Simulation summary

InIr2Sc (Fm-3m, No. 225) (spin-orbit: if heavy) was studied in the Boltzmann equation for a metal (r2SCAN, scaled by Ziman's formula, with PBEsol's spin-orbit correction), where its phonon-limited resistivity at 77 K by Ziman's formula in r2SCAN, with any correction for spin-orbit coupling equals 1.81 μΩ cm.
Within the Boltzmann equation for a metal (r2SCAN, scaled by Ziman's formula, with PBEsol's spin-orbit correction), Hf4C3N (Pm-3m) (spin-orbit: if heavy) is found to have a phonon-limited resistivity at 77 K by Ziman's formula in r2SCAN, with any correction for spin-orbit coupling of 1.38 μΩ cm.
Al6ZrHf (P4/mmm, No. 123) (spin-orbit: if heavy) was studied in the Boltzmann equation for a metal (r2SCAN, scaled by Ziman's formula, with PBEsol's spin-orbit correction), where its phonon-limited resistivity at 77 K by Ziman's formula in r2SCAN, with any correction for spin-orbit coupling equals 1.14 μΩ cm.
Within the Boltzmann equation for a metal (r2SCAN, scaled by Ziman's formula, with PBEsol's spin-orbit correction), InMgAc2 (Fm-3m, No. 225) (spin-orbit: if heavy) is found to have a phonon-limited resistivity at 77 K by Ziman's formula in r2SCAN, with any correction for spin-orbit coupling of 20.52 μΩ cm.